1. cubic Mo3Pb in Pm-3n, no. 223: DFT (PBEsol) (remark: without LO-TO splitting) highest zone-center phonon frequency 215 cm-1